Calculated properties

Crystal, Symmetry, Case, Functional, Result
Sc2TlB3, P-6m2, -, r2SCAN meta-GGA, density ρ 6.67 g/cc; E_coh 5.46 eV per atom; electronic DOS g(EF) 0.471 per eV per atom
W3Mg2O8, "P63mc, no. 186", -, "the study of doping limits (r2SCAN, against HSE06's band edges)", p-type doping limit above the VBM 0.18 eV; n-type pinning energy below the CBM 0.12 eV
PtNiNaSi3, "P-3m1, no. 164", "(0001) surface plane, ISPIN = 1", r2SCAN+rVV10, electron work function 2.79 eV
PbTl15Au31NiSb4P28, "Pm, no. 6", -, r2SCAN meta-GGA, net magnetization 0.00 Bohr magnetons per atom